Computed values

[optB88-vdW] Pd4AuZn5 (P4/mmm): calculated band gap Eg = 0.00 eV
[HSE] InGa2B2Sb5 (R3m) (remark: doubtful): calculated band gap Eg = 0.20 eV
[HSE] HfNbCoSi2 (C2/m): calculated band gap Eg = 0.00 eV
[RS-DDH] KHfO3 (C2/m): calculated band gap Eg = 6.61 eV
[MS-B86bl] HfSnSSe3 (Pm), sheet, 1 layer (remark: doubtful: the gap is so narrow that the bands may be crossed or inverted): calculated band gap Eg = 0.07 eV
[HSE12] Pb2Sn4S3Se3(10-10) surface (P-3m1), thickness t = 3.6 Å: calculated band gap Eg = 1.34 eV
[HISS] TiSnS3Se (Pm), nanosheet, 2-layer stack (remark: doubtful: the step to a band edge, which was taken from another method's bands, may not hold here): calculated band gap Eg = 1.37 eV
[r2SCAN+rVV10] Cr2TeO6 (P42/mnm), (001) surface, 18.3 Å film: calculated band gap Eg = 1.26 eV